First-principles data

BaAuSi (P213) | isotropic Eliashberg theory in PBEsol | superconducting temperature by isotropic Eliashberg theory 0.0 K
MoRu2Be (Fm-3m) | isotropic Eliashberg theory in PBEsol | superconducting temperature by isotropic Eliashberg theory 0.0 K
Li2AuSn (F-43m) | isotropic Eliashberg theory in PBEsol | superconducting temperature by isotropic Eliashberg theory 0.2 K
LiLuTl2 (P4/mmm) | isotropic Eliashberg theory in PBEsol | superconducting temperature by isotropic Eliashberg theory 0.2 K